Calculated properties

Within r2SCAN meta-GGA, interstitial H near the interface of SiO2 on Si0.75Ge0.25(001) strained to Si (0.6 Å into the amorphous SiO2 from interface 1, bonded to 1 Si at charge +1, bonded to 1 Si at charge -1) (remark: one site in one model; shallow levels aren't counted; includes a wider rearrangement of the stack; its rebonding leaves an atom further out short of a bond) is found to have a lowest-energy charge state with the Fermi level at the Si₀.₇₅Ge₀.₂₅ valence band edge of 1 e and a stable defect charge state at EF = EC of Si₀.₇₅Ge₀.₂₅ of 0.00 e.